DFT results

4H-silicon carbide [P63mc], complex formed by a phosphorus-for-silicon substitution and a vanadium-for-silicon substitution, 4H polytype, charge 0, spin 1, on the quasi-cubic site of Si and the quasi-cubic site of Si, about C1 symmetry, nucleus: C with 3 Si at 1.84 to 1.85 Å and 1 V at 2.05 Å, 2.05 Å from the atom with the most spin by r²SCAN on HSE06 geometries (remark: in a test radical the isotropic part was over 25% off the all-electron value) → isotropic ¹³C hyperfine coupling a -11.8 MHz, axial ¹³C hyperfine coupling b (A∥ = a + 2b) 0.55 MHz
diamond (carbon), substitutional tungsten impurity, charge +1, spin 1/2, about D2d symmetry, nucleus: C with 4 C at 1.53 to 1.56 Å, 2.97 Å from the atom with the most spin, mean of 4 alike by DD-PBE0 on HSE06 geometries → isotropic ¹³C hyperfine coupling a -1.51 MHz, axial ¹³C hyperfine coupling b (A∥ = a + 2b) 0.55 MHz, net spin on the atom (in its Voronoi cell) -0.001 electrons